Compound & Space group & Method & Average volume per atom [A^3/atom] \\
\hline
Sr$_3$EuMg$_4$Bi$_8$ & Amm2, #38 & MACE-MPA-0 (machine-learned potential) & 32 \\